| Formula | Symmetry | Method | Average effective mass of holes [m_0] |
|---|---|---|---|
| BiSbOS2 | P4/nmm | r2SCAN+rVV10, averaged at 300 K | 0.06 |